Calculated properties

HSE06 + transition-state theory with a kT/h prefactor gives a near-interface dangling-bond defect on a Si atom bonded to two other Si atoms and one O, in Al-doped HfO₂/SiO₂ on (001) silicon (0.5 Å into the Si from interface 1, the upper (001) face of Si against SiO2, total charge 0, reaction: Si• + H2 → Si-H + H) (remark: one path at one site in one model; this method missed its lab check) a base-10 logarithm of the zero-point-corrected forward rate in s⁻¹ at 125 °C of 2.8 and a base-10 logarithm of the zero-point-corrected forward rate in s⁻¹ at 400 °C of 7.1.
r²SCAN + transition-state theory with a kT/h prefactor predicts that a Si dangling bond (backed by two O and one Si) near the interface of SiO2 on Si(110) (1.4 Å into the amorphous SiO2 from interface 1, total charge 0, reaction: Si-H → H in one of that atom's back bonds) (remark: one path at one site in one model; the bonds that change differ from those named; a lower spin state wasn't relaxed; the same calculation in HSE06 missed its lab check) has a base-10 logarithm of the zero-point-corrected forward rate in s⁻¹ at 125 °C of -19.5, a base-10 logarithm of the zero-point-corrected forward rate in s⁻¹ at 400 °C of -6.0, a log10(k_reverse [s⁻¹]) at 125 °C, incl. ZPE of 2.9 and a log10(k_reverse [s⁻¹]) at 400 °C, incl. ZPE of 7.2.
HISS + transition-state theory with a kT/h prefactor gives a Ga dangling bond (backed by three N) near the interface of Si3N4 on the polar faces of GaN (0.6 Å into the GaN from interface 1, the Ga face, (0001), of GaN against Si3N4, total charge 0, reaction: Ga-H + H′2 → Ga-H′ + HH′) (remark: one path at one site in one model; not checked against measurements) a base-10 logarithm of the zero-point-corrected forward rate in s⁻¹ at 125 °C of -0.8, a base-10 logarithm of the zero-point-corrected forward rate in s⁻¹ at 400 °C of 5.0, a log10(k_reverse [s⁻¹]) at 125 °C, incl. ZPE of -0.8 and a log10(k_reverse [s⁻¹]) at 400 °C, incl. ZPE of 5.0.
r²SCAN + transition-state theory with a kT/h prefactor gives a Si dangling bond (backed by two Si and one Ge, a centre of the Pb family) near the interface of SiO₂ on Si₀.₇₅Ge₀.₂₅(001) with the in-plane lattice parameter of the Si₀.₇₅Ge₀.₂₅ fixed to that of Si (0.9 Å into the Si0.75Ge0.25 from interface 1, total charge -1, reaction: Si-H + H in a bond of the channel → bare Si + H2) (remark: one path at one site in one model; the bonds that change differ from those named; the same calculation in HSE06 missed its lab check) a base-10 logarithm of the zero-point-corrected forward rate in s⁻¹ at 125 °C of 3.9 and a base-10 logarithm of the zero-point-corrected forward rate in s⁻¹ at 400 °C of 7.8.
RPBE + transition-state theory with a kT/h prefactor predicts that an O_3≡Si• defect near the interface of SiO₂ on the polar faces of 4H-SiC (4.6 Å into the amorphous SiO2 from interface 1, the Si face, (0001), of 4H-SiC against SiO2, total charge 0, reaction: Si-H + H2O → Si-OH + H2) (remark: one path at one site in one model; not checked against measurements) has a base-10 logarithm of the zero-point-corrected forward rate in s⁻¹ at 125 °C of -6.4, a base-10 logarithm of the zero-point-corrected forward rate in s⁻¹ at 400 °C of 1.7, a log10(k_reverse [s⁻¹]) at 125 °C, incl. ZPE of -17.3 and a log10(k_reverse [s⁻¹]) at 400 °C, incl. ZPE of -4.7.
HISS + transition-state theory with a kT/h prefactor predicts that a regular Zn–O bond near the a-SiO₂/a-InGaZnO₄ interface (model 2) (0.1 Å into the amorphous SiO2 from interface 1, total charge 0, reaction: Zn-O + H2 → Zn-H + H-O) (remark: one path at one site in one model; may include a change elsewhere in the stack; not checked against measurements) has a base-10 logarithm of the zero-point-corrected forward rate in s⁻¹ at 125 °C of -7.1, a base-10 logarithm of the zero-point-corrected forward rate in s⁻¹ at 400 °C of 1.3, a log10(k_reverse [s⁻¹]) at 125 °C, incl. ZPE of -3.4 and a log10(k_reverse [s⁻¹]) at 400 °C, incl. ZPE of 3.5.